DFT results

According to r²SCAN, an O vacancy with added 2 H near the interface of amorphous Al2O3 on ZnO(11-20) (0.5 Å into the ZnO from interface 1) (remark: one site in one model; not checked against measurements) has a binding energy (positive if bound) relative to 2 separate atoms of interstitial H 5.5 Å into the ZnO (Fermi level at mid-gap of ZnO) of 1.97 eV and a binding energy (positive if bound) relative to 2 separate atoms of interstitial H 5.5 Å into the ZnO (Fermi level at the CBM of ZnO) of 3.04 eV.